Co2PtNi8 [C2/m], (100) surface, 12.3 Å film by HISS (remark: doubtful: the run may have ended in a false, metastable or unconverged electronic or spin state) → E_vac − E_F 3.9 eV
monoclinic PdTa2Te6 [C2/m, monoclinic], 2D form, 1 layer by rVV10 → E_vac − E_F 4.8 eV
Pd2Ga2Al, slab cut parallel to the (10-10) plane, about 11 Å thick (on the ordered crystal's own axes), with Sn for the outermost Ga by HSE → E_vac − E_F 4.5 eV
CoZnSn, slab cut parallel to the (100) plane, about 10 Å thick (on the ordered crystal's own axes), with Cu for the outermost Co by LDA → E_vac − E_F 4.6 eV
WNi2, slab cut parallel to the (110) plane, about 11 Å thick ({111} on the underlying cubic axes), with Fe for the outermost Ni by GGA-PBEsol → E_vac − E_F 5.3 eV
Ca2HgSn [Fm-3m], (110) surface, 8.0 Å film by GGA-PBEsol (remark: doubtful) → E_vac − E_F 3.5 eV
tetragonal WPd8 [I4/mmm, tetragonal], (110) surface plane, 17.4 Å film by GGA-PBEsol → E_vac − E_F 4.9 eV
monoclinic RuNi4Al5 [C2/m, monoclinic], (100) surface plane, 11.8 Å film by HSE12s → E_vac − E_F 4.2 eV
tetragonal ScRh2Si2 [I4/mmm, tetragonal], (100) surface plane, 7.9 Å film by r²SCAN → E_vac − E_F 4.5 eV
tetragonal CaMnFeSi2 [I-4m2, tetragonal], (100) surface plane, 7.7 Å film by optB86b-vdW → E_vac − E_F 4.0 eV
TaZn3 [P63/mmc], (0001) surface, 11.1 Å film by vdW-DF3-opt1 → E_vac − E_F 4.4 eV
SrScIn, slab cut parallel to the (100) plane, about 7 Å thick (on the ordered crystal's own axes), with Sn for the outermost In by TM → E_vac − E_F 3.2 eV
cubic AuInSn [F-43m, cubic], (110) surface plane, 9.3 Å film by GGA-PBEsol (remark: doubtful) → E_vac − E_F 4.3 eV
monoclinic Pt7Ag5 [C2/m, monoclinic], (001) surface plane, 20.6 Å film by r2SCAN+SOC → E_vac − E_F 5.3 eV
monoclinic Ti3Nb2C4 [C2/m, monoclinic], (001) surface plane, 6.5 Å film by GGA-PBEsol → E_vac − E_F 3.5 eV
tetragonal ScTaGa [P4/nmm, tetragonal], (001) surface plane, 14.9 Å film by rev-vdW-DF2 → E_vac − E_F 3.7 eV
rhombohedral Mg4Au3In [R-3m, rhombohedral], (10-10) surface plane, 4.1 Å film by HSE → E_vac − E_F 3.6 eV
tetragonal BaScSi [P4/nmm, tetragonal], (100) surface plane, 7.2 Å film by HSEsol → E_vac − E_F 2.8 eV
Ca5Ag4Zn [P4/mmm], (101) surface, 7.2 Å film by BEEF-vdW → E_vac − E_F 3.4 eV
PdAg2 [Pnma], (001) surface, 9.1 Å film by HSE → E_vac − E_F 4.4 eV
tetragonal CoSn4 [I41/acd, tetragonal], (110) surface plane, 4.3 Å film by HSE12 → E_vac − E_F 4.5 eV
MnCoGe [P63/mmc], (10-10) surface, 13.9 Å film by GGA-PBEsol → E_vac − E_F 4.8 eV
monoclinic Ca3Pd2Au7 [C2/m, monoclinic], (100) surface plane, 9.0 Å film by MS0 → E_vac − E_F 3.9 eV
orthorhombic VWMoGe6 [Fmm2, orthorhombic], (100) surface plane, 7.0 Å film by GGA-PBEsol → E_vac − E_F 4.4 eV